DFT results

Formula & Symmetry & System & Method & Result \\
\hline
LiTm$_2$AsS$_2$ & P6$_3$/mmc, no. 194 & - & HSE06 hybrid DFT & density 6.31 g cm⁻³ \\
LiCa & Pm$\bar{3}$m, no. 221 & - & r²SCAN+rVV10 & magnetic moment 0.00 μB per atom \\
monoclinic yttrium oxide hydroxide & - & - & r²SCAN+rVV10 & theoretical minimum vertical gap between the valence and conduction bands 4.78 eV \\
Ba$_2$NbO$_4$ & I4/mmm, no. 139 & (001) surface & r²SCAN+rVV10 & surface energy σ 0.64 J/m^2 \\